DFT results

formula & case & method & remark & ΔE$_{uptake}$ of the ligand [eV] \\
\hline
amorphous Al$_{2}$O$_{3}$ surface with an F coverage of 7.2 nm⁻² & reaction Al(hfac)2* + F* + Hhfac(g) → Al(hfac)3* + HF(g) at a top Al atom (originally bonded to 2 O and 2 F), 1.11 nm² cell & r²SCAN+rVV10 & not checked against measurements; a state may be metastable; crowded by its periodic images; one patch of a glass that a learned potential made; the surface is metastable, as it has a lower form & 0.78 \\
amorphous HfO$_{2}$ surface with an F coverage of 6.7 nm⁻² & reaction Hf* + F* + CH3OH(g) → Hf(OCH3)* + HF(g) at a top Hf atom (originally bonded to 5 F and 1 O), 1.19 nm² cell & RPBE//r²SCAN+rVV10 & not checked against measurements; one patch of a glass that a learned potential made; the surface is metastable, as it has a lower form & 0.31 \\